Computed values

HSE06@PBE predicts that the (11-20) surface of Al2PAs [R3m] (3.9 Å film) has a calculated electronic band gap of 2.94 eV.